Simulation summary

zinc blende GaAs (space group F-43m), Ag-for-Ga substitution, M<sub>tot</sub> = 1 μ_B at q = -1, M<sub>tot</sub> = 0 μ_B at q = -2; DD-r2SCAN (remark: such values missed their lab check); relaxation energy (charge -1, from the geometry of charge -2) 0.09 eV; Huang Rhys factor (charge -1, from the geometry of charge -2) 6.4; effective phonon energy (charge -1, along the -1/-2 configuration coordinate) 13 meV; relaxation energy (charge -2, from the geometry of charge -1) 0.10 eV; Huang Rhys factor (charge -2, from the geometry of charge -1) 6.8; effective phonon energy (charge -2, along the -1/-2 configuration coordinate) 14 meV
(Mg, Hf)-codoped w-GaN with Mg on 16.7% and Hf on 16.7% of cation sites, (0001) layer under equibiaxial strain of -2%, one Ga<sub>32</sub>Mg<sub>8</sub>Hf<sub>8</sub>N<sub>48</sub> special quasi-random cell, domain-wall-free polarity inversion through the h-BN-like layered structure; r2SCAN (remark: not checked against measurements); switching barrier 455.9 meV per formula unit; energy of the reversed state relative to the start, with the dopants left in place -1.1 meV per formula unit; spontaneous polarization (half the charge switched along c) 129.8 μC/cm²
trigonal Ni<sub>2</sub>Al<sub>3</sub> (space group P-3m1), Zr-for-Al substitution, most stable of the symmetry-inequivalent sites; r2SCAN (remark: not checked against measurements); solution energy (against bulk Zr and bulk Al) 1.21 eV
cubic Cu (space group Fm-3m), (100) cleavage through a layer of substitutional Mo on Cu sites, 1 Mo per 4 primitive in-plane unit cells (planar density 3.92 × 10¹⁴ cm⁻²), electrically neutral cell, fracture plane between layers initially 1.79 Å apart; PBEsol on rescaled r2SCAN geometries (remark: the same calculation in r2SCAN missed its lab check; may be of another magnetic state); change in the relaxed work of separation per Mo atom (its segregation energy from the crystal to the new surface, negative if it embrittles) 0.60 eV; relative change in the relaxed work of separation (from the pure crystal's) 10.4 %
wurtzite GaN (space group P6<sub>3</sub>mc), complex of a Ge-for-Ga substitution and a Cd-for-Ga substitution, charge 0, atom: Ge with 4 N at 1.83 to 1.90 Å, part of the defect; r2SCAN; Bader charge of Ge (ground state) 2.03 e
gaseous InMe3(SMe2), name: (dimethyl sulfide)trimethylindium; binary-encounter-Bethe (BEB) theory on G0W0 levels//ωB97X-D3(BJ) (remark: not checked against measurements); electron energy at the peak of the ionization cross section 70 eV
otherwise unpassivated InAs(110) surface, reaction Ga(CH3)2* → GaCH3* + CH3(g) (desorption of a radical) at a surface As atom, surface cell area 1.57 nm²; RPBE//r2SCAN+rVV10 (remark: not checked against measurements; includes a rearrangement of the surface); desorption energy 2.30 eV
monoclinic ZrO<sub>2</sub> (space group P2<sub>1</sub>/c), Sn-for-Zr substitution, charge -1, spin 1/2, about C1 symmetry, nucleus: O with 3 Zr at 2.12 to 2.21 Å, 2.53 Å from the atom with the most spin; r2SCAN on HSE06 geometries (remark: this charge is never the stable one); quadrupole coupling eQVzz/h of ¹⁷O 0.82 MHz; net spin on the atom (in its Voronoi cell) 0.043 electrons
amorphous In-Ga-Zn oxide (In:Ga:Zn = 2:1:3), O atom (of those within 4 Å) whose 1s level changes most at an O vacancy holding one H (charge +1); r2SCAN ΔSCF (remark: not checked against measurements; a learned potential made the glass; without the cell's charged background, about 0.2 eV higher per unit of positive charge; some sites include a lasting rearrangement of the glass); core-level O 1s binding-energy shift (relative to its element's mean in the defect-free film, mean over 21 sites) 0.10 eV; core-level O 1s binding-energy shift (relative to its element's mean in the defect-free film, lowest of 21 sites) -0.75 eV; core-level O 1s binding-energy shift (relative to its element's mean in the defect-free film, highest of 21 sites) 0.72 eV
the aqueous oxidation of the Si-H bond of Si(GeH3)3-H (a cluster model of SiGe) by H2O2 with HCl, 3 further explicit waters, etchant at 1 mol/L, its parts already together, one-step oxidation; PBE0-D3(BJ)/SMD//B3LYP-D4 (remark: this method missed its lab check; the change with temperature is unreliable); log10 of the Eyring rate per bond in s⁻¹ (80 °C, 1 mol/L of preassociated etchant) -5.6
pyridine adsorbed on bare Ge(111), with adatoms and rest atoms (2×2), undissociated, 0.60 molecules/nm²; HSE06-D3//r2SCAN+rVV10 (remark: the same calculation in r2SCAN+rVV10 missed its lab check); adsorption energy (negative if bound) -0.92 eV
amorphous In-Ga-Zn oxide (In:Ga:Zn = 3:2:1), O atom (bonded to 3 In and 1 Ga; to 2 In and 1 Ga without the defect; 2.74 Å from the defect) at interstitial H (charge -1; as H on metal; nearest metals Ga at 1.6 Å, Ga at 2.9 Å, In at 3.0 Å, Zn at 3.5 Å and Ga at 3.5 Å); r2SCAN (remark: such values missed their lab check; a learned potential made the glass; usually not the lowest form at this charge); quadrupole coupling C_Q of ¹⁷O 1.53 MHz; field-gradient asymmetry η 0.89
Si dangling bond (backed by three O) with added O near the interface of SiO2 on Si(110), d<sub>int</sub> = 4.3 Å (in a-SiO<sub>2</sub>, from interface #2); HISS (remark: one site in one model; shallow levels aren't counted; a lower structure may be missing); stable charge with the Fermi level at the VBM of Si 0.00 e; stable charge with the Fermi level at the CBM of Si -1 e
4H-SiC (space group P63mc), interstitial Ru, net spin 0 μB at charge +2 and 1 μB at charge +1; DD-r2SCAN (remark: the carrier changes its orbital on the way; such barriers missed their lab check, and real ones can be far lower); Marcus capture barrier (electron capture at charge +2) 0.56 eV; classical capture barrier from the configuration-coordinate curves (hole capture at charge +1) 1.30 eV; Marcus capture barrier (hole capture at charge +1) 2.17 eV
amorphous Al2O3 on amorphous InGaZn4O7, O atom (bonded to 1 O at 1.46 Å, 1 Zn at 2.02 Å and 1 In at 2.17 Å; bonded to the added O; 0.6 Å into the amorphous InGaZn4O7 from the interface) at interstitial O (charge 0; 0.3 Å into the amorphous Al2O3 from the interface) in a stack; r2SCAN ΔSCF on HSE06 geometries (remark: atoms' shifts narrowly missed their lab check; one small model of the interface; a final state kept from drawing electrons into an empty level); core-level O 1s binding-energy shift (relative to the mean line inside the amorphous InGaZn4O7 without the defect) 2.30 eV
Cu(hfac)(vtms) adsorbed on Al-terminated θ-CuAl2(001) precovered with 1.6 hfac per nm², 1.83 nm² cell, hfac: hexafluoroacetylacetonate, vtms: vinyltrimethylsilane, SiC5H12; rev-vdW-DF2 (remark: the surface itself rearranges; the layer rearranges into a higher form than its reference, and a lower one may exist); shortest bond from adsorbate Cu to surface Al 2.45 Å; shortest bond from adsorbate O to surface Al 1.78 Å; shortest bond from adsorbate C to surface Al 2.16 Å; longest Cu-C bond length within the adsorbate 2.15 Å; longest C-C bond length within the adsorbate 1.53 Å; longest C-Si bond length within the adsorbate 1.90 Å
In-Ga-Zn oxide (amorphous, 10:1:1 metal atomic ratio), O vacancy (charge +1); r2SCAN (remark: not checked against measurements; a learned potential made the glass; such forms are almost never the stable ones; most sites may ionize in a larger cell; some sites ionize in HSE06); standard deviation of the whole ESR pattern from In, Ga and H hyperfine splittings (mean over 11 sites) 244.9 mT; standard deviation of the whole ESR pattern from In, Ga and H hyperfine splittings (lowest of 11 sites) 46.4 mT; standard deviation of the whole ESR pattern from In, Ga and H hyperfine splittings (highest of 11 sites) 464.0 mT; scatter (1σ) of the standard deviation of the whole ESR pattern from In, Ga and H hyperfine splittings (over 11 sites) 146.3 mT
gas-phase abstraction from Ta(CH<sub>3</sub>O)<sub>5</sub> by atomic fluorine to form Ta(CH<sub>3</sub>O)<sub>4</sub>(HCHO) and HF; r2SCAN-D4//ωB97X-D3(BJ) (remark: the same calculation in ωB97M-V missed its lab check on transition metals' reaction enthalpies); reaction enthalpy at 298 K -185.5 kJ/mol
fluorinated m-ZrO<sub>2</sub>(-111), F areal density 18.0 × 10¹⁴ cm⁻², reaction Zr* + pyridine(g) → Zr(py)* (py = pyridine) at a top Zr atom (originally bonded to 6 F; already out on the surface, 6.4 Å from its lattice site), restructured surface, 1.33 nm² supercell; r2SCAN+rVV10 (remark: not checked against measurements; includes a rearrangement of the surface; the surface has many rebuilt forms, and lower ones may exist; the surface is metastable, as it has a lower form); reaction energy of the ligand's uptake -1.74 eV
a-Si<sub>2</sub>N<sub>2</sub>O slab carrying 1.7 NH<sub>2</sub>, 3.4 OH and 3.4 NH per nm² of surface, etch step (*NH)2(*O)SiF + HCl(g) → (*NH)(*O)SiClF + *NH2 (HCl breaking the Si-N back bond), Si site with initial bond lengths Si–F 1.59 Å, Si–O 1.64 Å, Si–N 1.69 and 1.71 Å, 1.71 Å bond cleaved, 1.18 nm² cell; r2SCAN+rVV10 (remark: not checked against measurements; its edge-sharing tetrahedra may be unusually reactive; one patch of a glass that a learned potential made; one site of one small amorphous model; the surface is metastable, as it has a lower form); reaction energy (from the separated reactants to the product) -0.73 eV
distorted cubic TaN(100) without adsorbates, O atom (bonded to C, and to Ta of the surface; one of 4 alike) of intact adsorbed dicobalt hexacarbonyl tert-butylacetylene, adsorbed at a surface density of 0.65 × 10¹⁴ per cm²; r2SCAN+rVV10 (remark: the thin slab distorts; the surface is metastable, as it has a lower form; a lower magnetic state wasn't used; partly dissociated, with a bond stretched by over 18%); bond length O-C 1.25 Å; bond length O-Ta (to the surface) 2.13 Å; height above the adsorbate-free surface's top heavy atom 1.5 Å
O-doped Σ13 (510)[001] symmetric tilt grain boundary in bcc W, one segregated atom for every 0.77 nm² of boundary; PBEsol (remark: only its sign in r2SCAN was checked against measurements; the fracture surfaces are metastable); Rice-Wang change in the work of separation per solute atom (negative if embrittling) (solute left where the cleavage finds it) -1.63 eV
Si-C scission of Si(OH)<sub>3</sub>-C<sub>6</sub>H<sub>5</sub> by OH⁻ in water, modelling a low-k film before or after plasma exposure, 3 additional explicit water molecules, 1 M etchant, associative mechanism; B3LYP-D4/C-PCM (remark: this method missed its lab check; B3LYP-D4 and ωB97M-V disagree, so the saddle may be misplaced); Gibbs energy rise at 25 °C (between the two points that set ωB97M-V's barrier) 150.6 kJ/mol
wurtzite AlN (space group P63mc), interstitial Ti, charge +2, 2 unpaired electrons, no free-carrier scattering, 1e20 defects/cm³, averaged over directions; HSE06 (partly with r2SCAN force constants) + T-matrix and Boltzmann transport (remark: the same calculation in r2SCAN missed its lab check on dopants that give free carriers; the defect's scattering is probably a little low; leaves out scattering by the defect's spin or reorientation); lattice thermal conductivity at 300 K (free paths limited by boundaries to 20 nm) 25.0 W/(m K); lattice thermal conductivity at 300 K (free paths limited by boundaries to 100 nm) 49.3 W/(m K); lattice thermal conductivity at 300 K (free paths limited by boundaries to 1000 nm) 86.7 W/(m K)